| Formula | Theory | Remark | Result |
|---|---|---|---|
| monoclinic As2S3(010) on top of cuprite Cu2O(110) | r2SCAN+rVV10 with HSE06 band edges | - | valence band offset E_v(As2S3) − E_v(Cu2O) -1.28 eV; conduction band offset E_c(As2S3) − E_c(Cu2O) -0.53 eV |
| tetragonal InPS4(100) on top of cubic SrN2O6(111) | r2SCAN+rVV10 with HSE06 band edges | - | valence band offset E_v(InPS4) − E_v(SrN2O6) 2.74 eV; conduction band offset E_c(InPS4) − E_c(SrN2O6) 0.43 eV |
| tetragonal CuInS2(110) on top of tetragonal AlInP2(112) [zincblende (110)], lattice match 2 | HSE06 | not checked against measurements | valence band offset E_v(CuInS2) − E_v(AlInP2) 0.11 eV; conduction band offset E_c(CuInS2) − E_c(AlInP2) -0.88 eV |
| cubic Lu2Ti2O7(100) on top of cubic RuGe(100) | r2SCAN+rVV10 with HSE06 band edges | - | valence band offset E_v(Lu2Ti2O7) − E_v(RuGe) -3.64 eV; conduction band offset E_c(Lu2Ti2O7) − E_c(RuGe) 0.08 eV |